Computed values

According to r2SCAN+rVV10, FeF4 (I-42m) has a magnetic moment of 0.80 μB per atom.
At the r2SCAN meta-GGA level, CoRhNi10 (I4/mmm) (+2.25% shear strain between [001] and [110]) shows a magnetic moment of 0.87 μB per atom.
According to vdW-DF, V2Se3 (P-31c) has a magnetic moment of 0.80 μB per atom.
According to N12, In5Au3Ag3Co (P3m1) has a magnetic moment of 0.11 μB per atom.
According to r2SCAN-L, FeMn3Pt4 (I4/mmm) (fixed Ni4Mn3Fe cell) has a magnetic moment of 1.62 μB per atom.
At the LDA (VWN)+U level, CrSI (Pmmn) shows a magnetic moment of 1.00 μB per atom.
According to TASK, PuIn2 (Cmmm) (+2.25% biaxial strain in the (100) plane, other dimensions held) (remark: not the ground state) has a magnetic moment of 0.00 μB per atom.
According to r2SCAN+rVV10, RuNa2Br6 (R-3) (fixed Ag2RuBr6 cell) has a magnetic moment of 0.22 μB per atom.
At the HSE06 hybrid DFT level, Co3Mo (P-6m2) shows a magnetic moment of 1.32 μB per atom.
At the optB88-vdW level, rhombohedral V2O3 shows a magnetic moment of 0.77 μB per atom.
According to r2SCAN+rVV10, GaRh2Fe (P4/mmm) has a magnetic moment of 1.11 μB per atom.
At the r2SCAN+SOC level, TaFeBa2O6 (P4/mmm) (under biaxial strain of +1.6% in the (001) plane) (remark: not the ground state) shows a magnetic moment of 0.49 μB per atom.
According to r2SCAN meta-GGA, Pd5Ni5Fe2 (Pmmm) (Pmmm ordering, 67% unlike pairs) has a magnetic moment of 0.99 μB per atom.
According to DFT (PBEsol), Ag3Ga2FeSeS5 (P1) has a magnetic moment of 0.38 μB per atom.
According to DFT (PBEsol), MgCdMn4S2Se4 (P1) (remark: not the ground state) has a magnetic moment of 1.67 μB per atom.
According to r2SCAN-L, GaMn2Ti (Fm-3m) (remark: doubtful) has a magnetic moment of 0.75 μB per atom.